Computed values

## Pb migration along the Σ5 (310)[001] symmetric tilt grain boundary in fcc Rh
RPBE results
remark: the same calculation in r2SCAN missed its lab check
segregation energy, E_seg, with respect to the most stable bulk site in Rh (negative for attraction): -1.03 eV